## amorphous SiO2 with 4.1 OH per nm², reaction [C2H3O2]* + Mo(CO)6 → [C2H3O2]Mo(CO)5* + CO at a full inhibitor layer of acetic acid (bound by AcOH + OH* → C2H3O2* + H2O; 3.4 per nm²), 1.45 nm² cell, gas at 10 Pa
transition-state theory on rev-vdW-DF2//r²SCAN+rVV10 results
remark: not checked against measurements; one patch of a glass that a learned potential made; the slab has a lower form; with estimated vibrations
k_B T² d ln k_des/dT for the gaseous product at 250 °C: 0.09 eV
common logarithm of k_des in s⁻¹ for the volatile product at 250 °C: 12.6

## amorphous Si3N4 with 4.3 NH2 and 4.3 NH per nm², reaction NH2* + EtSH → SEt* + NH3 (EtSH = ethanethiol), 1.16 nm² cell, gas at 10 Pa
transition-state theory on ωB97M-V//r²SCAN+rVV10 results
remark: not checked against measurements; its edge-sharing tetrahedra may be unusually reactive; one patch of a glass that a learned potential made; the slab has a lower form
k_B T² d ln k_des/dT for the gaseous product at 250 °C: 0.41 eV
common logarithm of k_des in s⁻¹ for the volatile product at 250 °C: 10.9

## amorphous HfO2 with 6.7 OH per nm², reaction O-H* + HfCp2Me2 → O-Hf(C5H5)2Me* + CH4 (HfCp2Me2 = bis(cyclopentadienyl)dimethylhafnium), 1.19 nm² cell, gas at 10 Pa
transition-state theory on r²SCAN+rVV10 results
remark: not checked against measurements; one patch of a glass that a learned potential made
k_B T² d ln k_des/dT for the gaseous product at 250 °C: 0.20 eV
log10(A_des / s⁻¹) for the gaseous product at 250 °C: 12.9
common logarithm of k_des in s⁻¹ for the volatile product at 250 °C: 11.0